First-principles data

At the r2SCAN+rVV10 level, adsorbed Cr(CO)6 on the NH-terminated TiN(111) surface, with NH groups occupying all of the next N positions (intact molecule, surface coverage 1.08 nm^-2) (remark: an idealized termination) shows a nearest nonbonded approach of adsorbate O to surface H of 2.47 angstrom. At the r2SCAN+rVV10 level, O3 adsorbed on α-cristobalite SiO2(101) with 4.9 Si-CH3 per nm² (intact molecule, surface coverage 0.61 nm^-2) (remark: at best metastable, as a reacted form is lower in r2SCAN+rVV10) shows a nearest nonbonded approach of adsorbate O to surface H of 2.54 angstrom and a largest change in d(O–O) from the free to the adsorbed molecule of 0.003 angstrom. According to r2SCAN+rVV10, N2O adsorbed on β-Si3N4(0001) with 6.0 F and 6.0 NH per nm² (coverage 0.67 per nm², intact) has a nearest nonbonded approach of adsorbate O to surface H of 2.32 angstrom, a largest N-O bond length change, adsorbed minus free molecule of 0.003 angstrom and a largest change in d(N–N) from the free to the adsorbed molecule of -0.002 angstrom.